Simulation summary

AlAuCuHf (No. 216) was studied in HSE06, where its density of states within about 0.2 eV of the Fermi energy equals 0.273 states/eV per atom, its mean magnitude of the group velocity on the Fermi surface equals 8.475 10⁵ m/s, its polycrystalline shear modulus in the Voigt-Reuss-Hill approximation equals 36.21 GPa, its isotropic Young's modulus in the Voigt–Reuss–Hill (VRH) scheme equals 100.3 GPa, its elastic stiffness constant C<sub>11</sub> equals 172.4 GPa and its elastic stiffness constant C<sub>12</sub> equals 132.7 GPa.